First-principles data

Crystal  Symmetry  Method  Shear modulus of elasticity [GPa]  Tensile modulus [GPa]
Mn3CoB4 (manganese cobalt boride)  Amm2  r2SCAN  177  420
B2 CoGa  Pm-3m  r2SCAN  93  238